Crystal	Symmetry	Functional	Remark	Enthalpy of formation [eV/atom]	experiment
Ta5WRu4	P4/mmm	BLYP	doubtful: it includes the strain energy of another functional's geometry	-0.26	-
Zn3Sr	C2/m, monoclinic	BEEF-vdW	doubtful: it includes the strain energy of another functional's geometry	-0.20	-
PtNi4U	R3m, rhombohedral	MACE-MPA-0 (machine-learned potential)	-	-0.31	-
In4RhLa3	Im-3m, cubic	SevenNet-l3i5 (machine-learned potential)	-	-0.27	-
V3TeSe	Cmcm, orthorhombic	PET-OMat-S (machine-learned potential)	doubtful: it includes the strain energy of another functional's geometry	-0.35	-
Cu2CaO4	Pmna, orthorhombic	HSE06	-	-1.22	-
CdZn4S4Se	I-4, tetragonal	PBEsol	-	-0.76	-
Pt8Fe	I4/mmm, tetragonal	HSE06	doubtful: it includes the strain energy of another functional's geometry	-0.27	-
TaSiTe	P4/nmm, tetragonal	r²SCAN+rVV10	doubtful: it includes the strain energy of another functional's geometry	-0.42	-
Zn12ZrHfY2	P-6m2, hexagonal	PET-OMat-S (machine-learned potential)	-	-0.28	-
Pt2WMoNbSi6	Cm, monoclinic	optB88-vdW	doubtful: it includes the strain energy of another functional's geometry	-0.21	-
Pt5Ge	C2/m, monoclinic	HSE06	doubtful: it includes the strain energy of another functional's geometry	-0.30	-
BaCa3La2N4	Pm	vdW-DF2	-	-1.08	-
magnesium metagermanate ilmenite	-	PBEsol	-	-2.24	MgGeO3 (phase not stated): formation enthalpy = -1208.3 kJ/mol (298 K)
AuBiO2	P21/m	HSE06	-	-0.67	-
NbTi4Zr2N7	R-3m, rhombohedral	HSE06	-	-1.69	-